Calculated properties

full-Heusler ScPd2Pb
functional: PBEsol
electronic DOS in a window of about ±0.4 eV centered on the Fermi energy: 0.487 states/eV per atom

HfZrBi (space group #107)
functional: optB88-vdW
electronic DOS in a window of about ±0.4 eV centered on the Fermi energy: 0.750 states/eV per atom

ZrNb3V8 (space group P3m1), neutral Nb-on-V antisite (site 1 of 4), 36-atom cell
functional: r2SCAN+D3(BJ)
electronic DOS in a window of about ±0.4 eV centered on the Fermi energy: 1.086 states/eV per atom

Ta6MoC7 (space group C2/m)
functional: r2SCAN
electronic DOS in a window of about ±0.4 eV centered on the Fermi energy: 0.321 states/eV per atom

AuIn (space group #11), neutral Vac_Au, cell size N_atoms = 24
functional: r2SCAN
electronic DOS in a window of about ±0.4 eV centered on the Fermi energy: 0.313 states/eV per atom

lautite (CuAsS), Fe_Cu, substituted fraction x = 1/8
functional: HSE06
electronic DOS in a window of about ±0.4 eV centered on the Fermi energy: 0.015 states/eV per atom
M_tot per cell: 3 μB
maximum site-projected spin moment: 2.837 μB

Pt6AuGa (space group P4/mmm), Li substituting for Au, 1 in 4
functional: HSE06
electronic DOS in a window of about ±0.4 eV centered on the Fermi energy: 0.664 states/eV per atom

K3ZrTa2O9 (space group #164)
functional: mBEEF
electronic DOS in a window of about ±0.4 eV centered on the Fermi energy: 0.416 states/eV per atom

Hf5Ti2C7 (space group #2), O_C (site 2 of 4), substituted fraction x = 1/14
functional: HSE06
electronic DOS in a window of about ±0.4 eV centered on the Fermi energy: 0.117 states/eV per atom

TaMo3Se8 (space group #187)
functional: rev-vdW-DF2
electronic DOS in a window of about ±0.4 eV centered on the Fermi energy: 0.223 states/eV per atom

In3Se4, atomically thin sheet
functional: HISS
electronic DOS in a window of about ±0.4 eV centered on the Fermi energy: 0.146 states/eV per atom

NbSiSb (space group #129)
functional: LDA (VWN)
electronic DOS in a window of about ±0.4 eV centered on the Fermi energy: 0.238 states/eV per atom

Sr6TaO8 (space group Fm-3m), Pb substituting for Sr, 1 in 12
functional: PBEsol
electronic DOS in a window of about ±0.4 eV centered on the Fermi energy: 0.087 states/eV per atom

La3Pt2 (space group #148), Sr_La (10-fold site), substituted fraction x = 1/18
functional: r2SCAN+D3(BJ)-ATM
electronic DOS in a window of about ±0.4 eV centered on the Fermi energy: 0.884 states/eV per atom

Sr2NiZn2P3 (space group #194), Ba_Sr, substituted fraction x = 1/12
functional: r2SCAN
electronic DOS in a window of about ±0.4 eV centered on the Fermi energy: 0.314 states/eV per atom
maximum site-projected spin moment: 0.244 μB

Fe2Co3Pt5 (space group #123), Ir_Pt (site 1 of 3), 20% Ir doping
functional: MS-B86bl
electronic DOS in a window of about ±0.4 eV centered on the Fermi energy: 0.801 states/eV per atom
spin polarization P close to the Fermi level: -26.99 %
M_tot per cell: 14.24 μB
maximum site-projected spin moment: 3.120 μB